DFT results

Compound; System; Theory; Remark; Result
bare Ge(100), with buckled dimers (p(2×2)); "C atom (in CH3In; bonded to 3 H and In) of the adsorbed product of the step InMe2* → InMe* + Me* (earlier: InMe3 dissociates at its bond to Me), coverage 0.78 per nm²"; r²SCAN on r²SCAN+rVV10 geometries; the product may have lower forms; "ground-state q_Bader(C) -0.39 e; q_Bader(C) with the core hole (hole charge included) -1.19 e; adsorbate Bader electron gain in the core-hole state (overstates charge transfer) 0.47"
aqueous oxidation of the Si-Si bond of SiH(OSiH3)(SiH3)-SiH3 (a cluster model of silicon's native oxide) by ClO⁻; +3 explicit H₂O, c(etchant) = 1 mol/L, stepwise oxidation, alternative to the most favorable path found; PBE0-D3(BJ)/SMD//B3LYP-D4; "this method missed its lab check; only the oxidant's O transfer was searched, and its Cl transfer may be much faster"; free energy of activation ΔG_act (25 °C, max. rise from reactants or any prior minimum) 45.5 kJ/mol